Calculated properties

Q: What does DFT (PBE) give for MnPdP (manganese palladium phosphide) (space group P4/nmm, #129)?
A: The μ0H_a (PBE) is 7.4 T, the hardness parameter κ calculated with PBE is 2.57, the upper bound on the energy product (PBE) is 62 kJ/m³ and the magnetic polarisation J (μ_0M) from DFT-PBE is 0.56 T.